DFT results

(110)-oriented Ti4WCo3 surface (space group No. 123), 10.7 Å thick film by MACE-MPA-0 (machine-learned potential) → surface energy σ 2.1 J m⁻²
(11-20)-oriented AgZnGa surface (space group No. 156), 7.3 Å thick film by HSE06 (remark: doubtful: it includes the strain energy of another functional's geometry) → surface energy σ 0.7 J m⁻²
CsTlBr2 (space group No. 166), S atom occupying a Br lattice site, on 1 of 14 sublattice sites by r²SCAN+rVV10 → total spin moment per cell 1 Bohr magnetons, maximum local spin moment 0.489 Bohr magnetons
Na6OTe2 (space group No. 164) by r²SCAN+D4 (remark: doubtful) → reciprocal of the direction-averaged inverse hole effective mass 1.057 m_e
Cd3HgMg4S2Se6 (space group No. 8) by HSE06 → ΔHf -1.0 eV per atom
In3GaP2Sb2 (space group Amm2) by PET-MAD-S 1.6+D3(BJ) (machine-learned potential) → bulk modulus K 56 GPa
Ca6Sn2NF (space group No. 139), Sb atom occupying a Sn lattice site, on 1 of 6 sublattice sites by mTASK → computed widest DOS gap near the Fermi level EF 0.945 eV, computed occupied-unoccupied gap 0.000 eV
(100)-oriented Na3GaI4 surface (space group No. 139), 6.4 Å thick film by HSE12 → computed min. direct gap 3.769 eV
hexagonal germanium oxide, Cd atom occupying a Ge lattice site, on 1 of 9 sublattice sites by PBEsol → total spin moment per cell 2 Bohr magnetons, maximum local spin moment 0.463 Bohr magnetons
NaCl-type indium(II) selenide, Sc atom occupying an In lattice site, dopant: Sc, 12.5% by r2SCAN → length of lattice vector a 5.876 Å, average nearest-neighbor distance at the 6-coordinate dopant site 2.754 Å, volume change per atom 0.694 %
VSe2 (space group P63/mmc) by rVV10 → density of states within about 0.4 eV of the Fermi energy 0.568 states/eV per atom, near-EF spin polarization -2.61 %, maximum local spin moment 0.906 Bohr magnetons
AuAg4In7 (space group No. 38), neutral Ag vacancy, 24 atoms per supercell by r²SCAN+rVV10 → density of states within about 0.4 eV of the Fermi energy 0.375 states/eV per atom